{"compound": "cubic C", "space_group": "Fd-3m, No. 227", "system": "S–Si complex (S_C–Si_C)", "method": "DFT-r2SCAN", "binding energy (positive if they attract) (S_C(+2) + Si_C(0) → S_C–Si_C(+2)) [eV]": -0.55, "binding energy (positive if they attract) (S_C(+1) + Si_C(0) → S_C–Si_C(+1)) [eV]": -0.65, "binding energy (positive if they attract) (S_C(0) + Si_C(0) → S_C–Si_C(0)) [eV]": -0.24, "binding energy (positive if they attract) (S_C(-1) + Si_C(0) → S_C–Si_C(-1)) [eV]": -0.14}